Calculated properties

- Fr3K2AgSbP in R3m, rhombohedral: DFT-PBEsol bulk modulus K 17 GPa
- Zr5C4N in Immm: PET-OMat-S (machine-learned potential) bulk modulus K 217 GPa